r2SCAN on r2SCAN+rVV10 geometries run on bare AlN (101̄0) substrate, surface N atom (bonded to 3 Al, and to Mo of the adsorbate; level with the adsorbate-free surface's top heavy atom) beside reacted MoF6 (split into F4Mo (on Al and N) and 2 × F (on Al)), areal coverage of 1.08 per square nanometer (remark: other products may be lower; less sure, as electrons probably drifted into a level that the hole pulls down) finished: Bader charge of N with the core hole (hole charge included) = -1.53 e